Computed values

| Crystal | Symmetry | Case | Method | Wavenumber of the lowest-lying optical phonon at the Brillouin zone centre (negative if imaginary) [1/cm] |
|---|---|---|---|---|
| Ba4TlCdSn2 | R-3m | on the lattice of Ba4HgCdSn2 | SevenNet-0 (machine-learned potential) | 14.65 |
| GaAlNP | P3m1 | -2% biaxial strain in the (10-10) plane | DFT (PBEsol) | 104.9 |